First-principles data

We ran BEEF-vdW on intermetallic MoNbCu3Al3 in No. 99 and found that its average DOS within approximately ±0.2 eV of the Fermi level is 0.690 states/eV per atom.

When TiV2Ru in F-43m is calculated with DFT-r2SCAN, the average DOS within approximately ±0.2 eV of the Fermi level is 1.137 states/eV per atom, the Fermi velocity averaged over the Fermi surface is 3.772 10⁵ m/s, the direction-averaged Drude plasma frequency is 6.288 eV and the product of resistivity and electron mean free path, averaged over directions is 5.902 10⁻¹⁶ Ω m².

When the molybdenum boride Mo3B2 in No. 127 is calculated with SOGGA, the average DOS within approximately ±0.2 eV of the Fermi level is 0.479 states/eV per atom.

We ran vdW-DF2 on 1T-PtSe2 in P-3m1 (+1% uniaxial strain along [11-20]) and found that its average DOS within approximately ±0.2 eV of the Fermi level is 0.105 states/eV per atom, its E_strained − E_unstrained is 0.773 meV/atom and its uniaxial stress (tension positive) is 0.796 GPa.

When intermetallic Rh2MgIn in No. 123 is calculated with DFT-PBEsol, the average DOS within approximately ±0.2 eV of the Fermi level is 0.329 states/eV per atom, the Fermi velocity averaged over the Fermi surface is 6.351 10⁵ m/s, the shear modulus (VRH average) is 79.10 GPa, the Young's modulus (Voigt–Reuss–Hill average) is 201.6 GPa, the elastic stiffness c11 is 226.9 GPa and the elastic stiffness c12 is 112.0 GPa.

When CuIr3 in Cmmm is calculated with rev-vdW-DF2, the average DOS within approximately ±0.2 eV of the Fermi level is 1.585 states/eV per atom and the Fermi velocity averaged over the Fermi surface is 3.105 10⁵ m/s.

We ran OFR2 on Mo2W5 in R-3m and found that its average DOS within approximately ±0.2 eV of the Fermi level is 0.479 states/eV per atom.

When intermetallic TiNb2 in No. 65 is calculated with DFT (LDA), the average DOS within approximately ±0.2 eV of the Fermi level is 1.648 states/eV per atom.

We ran DFT-PBEsol on B11 TiAu in No. 129 and found that its average DOS within approximately ±0.2 eV of the Fermi level is 0.517 states/eV per atom, its Fermi velocity averaged over the Fermi surface is 4.132 10⁵ m/s, its direction-averaged Drude plasma frequency is 4.014 eV, its ωp (basal plane) is 4.424 eV, its Drude plasma frequency for light polarized along c is 3.032 eV and its product of resistivity and electron mean free path, averaged over directions is 13.86 10⁻¹⁶ Ω m².

We ran optB86b-vdW on the scandium zinc silicide ScZn2Si in No. 123 and found that its average DOS within approximately ±0.2 eV of the Fermi level is 0.274 states/eV per atom and its Fermi velocity averaged over the Fermi surface is 8.363 10⁵ m/s.

We ran DFT (LDA) on the zirconium silicide Zr5Si in No. 155 and found that its average DOS within approximately ±0.2 eV of the Fermi level is 1.010 states/eV per atom.

When intermetallic WMo7 in No. 139 is calculated with DFT-PBEsol, the average DOS within approximately ±0.2 eV of the Fermi level is 0.601 states/eV per atom, the shear modulus (VRH average) is 130.0 GPa, the Young's modulus (Voigt–Reuss–Hill average) is 338.4 GPa, the elastic stiffness c11 is 454.4 GPa, the elastic stiffness c12 is 227.2 GPa and the elastic stiffness c13 is 172.5 GPa.